Nb10Ge7 (space group P-31m), (10-11) surface by r²SCAN => E_vac − E_F 3.89 eV
(331)-oriented cubic BMn2Pd6 surface (space group Fm-3m) by r²SCAN => E_vac − E_F 4.40 eV
Pt3Te8 (space group R-3), (10-10) surface by RPBE => E_vac − E_F 4.55 eV
(001)-oriented orthorhombic Pd2PtTi2 surface (space group Cmcm) by r²SCAN => E_vac − E_F 4.31 eV
(14-50)-oriented rhombohedral BeRu7Ti6 surface (space group R-3) by r²SCAN => E_vac − E_F 4.52 eV
(112)-oriented tetragonal Au2Si2Sm surface (space group I4/mmm) by r²SCAN => E_vac − E_F 4.48 eV
(001)-oriented orthorhombic AlGeMg surface (space group Pnma) by r²SCAN => E_vac − E_F 3.73 eV
(105)-oriented tetragonal Al2Ru surface (space group I4/mmm) by r²SCAN => E_vac − E_F 4.27 eV
(10-11)-oriented trigonal Ir2La3Os4 surface (space group P-3m1) by r2SCAN+rVV10 => E_vac − E_F 2.64 eV
(10-10)-oriented hexagonal OTi2Zn surface (space group P6_3/mmc) by r²SCAN => E_vac − E_F 3.49 eV
(112)-oriented tetragonal Al3Ru8Sn2Ta3 surface (space group P4/mmm) by r2SCAN+rVV10 => E_vac − E_F 4.37 eV
(112)-oriented tetragonal B2CCo2La surface (space group I4/mmm) by r2SCAN+rVV10 => E_vac − E_F 3.29 eV
(21-30)-oriented hexagonal InPt surface (space group P6_3/mmc) by r²SCAN => E_vac − E_F 4.33 eV
Cs2AuH2 (space group P4/mnc), (112) surface by r2SCAN+rVV10 => E_vac − E_F 1.89 eV
(02-21)-oriented trigonal Ga3Ni2 surface (space group P-3m1), spin polarization neglected by r²SCAN => E_vac − E_F 4.36 eV
(11-22)-oriented hexagonal Ni4ScSi surface (space group P6_3/mmc), spin polarization neglected by r²SCAN => E_vac − E_F 4.51 eV